According to r²SCAN, Zr₂SiO₆ [P1̄] has a volume of 11.3 A^3/atom.
According to r2SCAN+rVV10, MgSb₂SiTe₆ [P3̄] has a volume of 31.9 A^3/atom.
According to r2SCAN+rVV10, Mn₂Rh₂S₅ [R3m] (remark: the magnetic order is undecided) has a maximum on-site magnetic moment of 4.23 Bohr magnetons, a volume magnetization μ0M of 0.00 T, an absolute value of the spin polarization at EF of 15 % and an energy change from FM to the most stable non-FM ordering of -75 meV per magnetic atom.
At the r²SCAN level, Mn₂IrAl [Cmcm] shows a ρ of 9.81 g/cm³, an E_compound − E_competing phases of -12 meV atom⁻¹, an atomisation energy per atom of 4.86 eV atom⁻¹ and an electronic DOS g(EF) of 0.42 per eV per atom.